r2SCAN+D3(BJ) gives trigonal ordered GaTe0.75Se0.25 (space group P3m1) (+3% uniaxial deformation along [0001]) a directionally averaged hole effective mass (harmonic mean) of 0.333 m_e.

GGA-PBEsol gives Rb4PCl (space group P-6m2) (at 0.5 GPa) a lattice constant a of 5.640 Å, a lattice constant c of 7.320 Å, a density ρ of 3.362 g/cc, a nearest-neighbor distance averaged over all atoms of 3.306 Å, a minimum first-shell coordination distance d_min of P of 3.256 Å and a longest P–X distance (X = first-shell neighbor) of 3.675 Å.